We ran PBEsol on HSE06 geometries on Li on Al's site next to interstitial H in wurtzite AlN (P63mc) (charge +1, spin 1, about Cs symmetry, nucleus: Al with 4 N at 1.86 to 1.94 Å and 1 Li at 2.54 Å, 1.94 Å from the atom with the most spin, mean of 2 alike) (remark: the ground state is unsure; the isotropic part lacks core polarization) and found that its ²⁷Al Fermi contact coupling A_iso is -9.47 MHz and its axial part b of the aluminum-27 hyperfine interaction (A∥ = A_iso + 2b) is 0.65 MHz.
When a pair made of carbon on the oxygen site and calcium on the aluminum site in α-Al2O3 (R-3c) (charge -1, spin 1, about C1 symmetry, nucleus: Al with 5 O at 1.86 to 2.01 Å and 1 C at 1.94 Å, 1.94 Å from the atom with the most spin) is calculated with r2SCAN on HSE06 geometries (remark: the isotropic part lacks core polarization), the ²⁷Al Fermi contact coupling A_iso is 22.1 MHz and the axial part b of the aluminum-27 hyperfine interaction (A∥ = A_iso + 2b) is 4.88 MHz.